Computed values

Task: estimate the r²SCAN result for calcium zirconate (R-3c).
Answer: density 4.53 g/cm3
In the lab, CaZrO3 (perovskite type, Pnma) shows a density of 4.621 g/cm³ (X-ray cell volume).

Q: What does r²SCAN give for AuRh4Sr2Sb3 (P-4m2)?
A: The density is 8.80 g/cm3.

Q: What does r²SCAN give for CaRuO3 (P6322)?
A: The density is 4.71 g/cm3.

Task: estimate the r²SCAN result for Sn3GaAu4Ba2 (P-4m2).
Answer: density 9.67 g/cm3

Task: estimate the r2SCAN+rVV10 result for Ag3Br2Cl (P3m1).
Answer: density 5.05 g/cm3

Q: What does r²SCAN give for Pd2PbBi (Cm)?
A: The density is 12.3 g/cm3.

Q: What does r²SCAN give for Sn5RhLa3 (P-62m)?
A: The density is 7.47 g/cm3.

Q: What does r²SCAN give for AgCaO2 (Cmmm)?
A: The density is 5.66 g/cm3.